1. monoclinic Pd₂Se₂TeS in P2₁: DFT (PBEsol) (remark: doubtful: the cell and its end members may not have kept one structure) energy of mixing from PdSeS and PdSeTe in the Pca21 structure 44.49 meV/atom
2. rhombohedral SnSb₂Te₄ in R3̄m, two-dimensional structure, 2 layers: r2SCAN meta-GGA ionization potential 4.75 eV
3. zincblende AlP, (110) slab, 5.8 Å film: DFT-LDA electron affinity 5.40 eV
4. GeP, substitutional Si on the P site (site 1 of 3) in a sheet, 1 in 18: PBE+D3 (remark: doubtful) ionization potential 5.53 eV
5. orthorhombic CoNiSi in Pnma: SevenNet-l3i5 (machine-learned potential) formation energy -0.54 eV/atom
6. tetragonal Sc₃InN₄ in I4/mmm, substitutional Ti on the Sc site (site 2 of 2), 1 in 12: PW91 theoretical widest gap near the Fermi level 0.551 eV, theoretical gap between filled and empty levels 0.000 eV
7. tetragonal MnNiZn₂ in P4/mmm, (110) slab, 7.4 Å film: DFT (PBE) (remark: doubtful: it includes the strain energy of another functional's geometry) surface energy 1.53 J/m2
8. orthorhombic NiAl in Cmmm, substitutional Pd on the Ni site, under -2% of biaxial strain in the (110) plane, 25% Pd: r2SCAN meta-GGA density of states within about 0.4 eV of the Fermi level 0.382 states/eV per atom
9. 2H-MoTe2 in P63/mmc, neutral Mo-on-Te antisite, under +1% of biaxial strain in the (0001) plane, 24-atom cell: HSEsol (remark: doubtful) net spin moment of the cell 0.500 μB, largest spin moment on one atom 0.580 μB
10. hexagonal Zr₂N₂S in P6₃/mmc, (112̄0) slab, 7.1 Å film: PET-OMAD-S (machine-learned potential) surface energy 1.60 J/m2
11. TiPt₂Te₂Se₄, two-dimensional structure: r2SCAN meta-GGA theoretical band gap 0.49 eV
12. NaH in Fm-3m: DFT (PBEsol) lattice constant a 4.778 Å, density 1.461 g/cm³, mean distance to the nearest neighbour 2.389 Å, mean distance from Na to its 6 nearest neighbours 2.389 Å [observed: a = 4.879 Å (fcc), density = 1.4 g/cm³ (rock-salt)]
13. orthorhombic W₂GeSi₃ in Amm2: DFT (PBEsol) (remark: doubtful) density of states within about 0.2 eV of the Fermi level 0.115 states/eV per atom
14. rhombohedral HfSiC₂ in R3m: HSE06@PBE theoretical band gap 2.07 eV
15. trigonal InAl₅As₆ in P3̄m1: r2SCAN meta-GGA lattice constant a 3.793 Å, lattice constant c 18.24 Å
16. rhombohedral Al₂O₃ in R3m, (112̄0) slab, 9.1 Å film: DFT (PBEsol) electron affinity 3.40 eV [observed: Al2O3 (amorphous): electron affinity = 3 eV]
17. monoclinic TaMoO₄ in Pm: rev-vdW-DF2 lattice constant a 5.034 Å, lattice constant b 2.900 Å, lattice constant c 5.190 Å, density 7.891 g/cm³, mean distance to the nearest neighbour 2.053 Å, β of the conventional cell 108.8 °
18. monoclinic Ge₂STe in Pm, under +0.8% of biaxial strain in the (001) plane (on the ordered crystal's own axes): r2SCAN meta-GGA theoretical widest gap near the Fermi level 0.457 eV, theoretical gap between filled and empty levels 0.457 eV
19. trigonal MnCu₂ in P3̄m1, (0001) slab, 6.2 Å film: r2SCAN meta-GGA (remark: doubtful) work function 5.29 eV
20. monoclinic Hf₂ZrTiS₈ in C2/m: MACE-MPA-0+D3(BJ) (machine-learned potential) volume 21.1 Å³/atom
21. trigonal ZrNbN₂ in P3̄m1, substitutional C on the N site (next to 6 Nb), 1 in 16: DFT (PBE) substitution energy 0.95 eV
22. monoclinic SnGeSb₂Te₅ in Cm, (010) slab, 6.2 Å film: vdW-DF-cx (remark: doubtful: it includes the strain energy of another functional's geometry) surface energy 0.28 J/m2
23. monoclinic HfZrO₄ in P2₁/m, (010) slab, 7.1 Å film: DFT (PBE) (remark: doubtful: it includes the strain energy of another functional's geometry) surface energy 0.93 J/m2
24. chalcopyrite ZnSnP2 in I-42d, (110) surface, 3.9 Å film: DFT (PBE) electron affinity 4.12 eV [observed: ZnSnP2 (chalcopyrite, I-42d): electron affinity = 4.25 eV]